Compound  System  Functional  Length of the new Cl-Zr bond in the product [Å]  Length of the new C-O bond in the product [Å]
clean m-ZrO2(-111)  ligand transfer O* + COCl2 → O-COCl* + Cl*, which hands Cl to a top Zr atom (originally bonded to 6 O), in-plane supercell area: 1.33 nm2  r2SCAN+rVV10  2.45  1.28